First-principles data

Ag₃CuSe₂ (space group Ibam, No. 72)
functional: r2SCAN
relative energy vs. the R32 polymorph: 13.75 meV/atom